Simulation summary

diffusion of the pair of substitutional Al and a vacancy on Ta sites along the (10-11) twin boundary in WC-type TaN by r2SCAN (remark: not checked against measurements; not relaxed in its magnetic state) -> segregation energy from the same defect in bulk TaN (negative if bound) -1.81 eV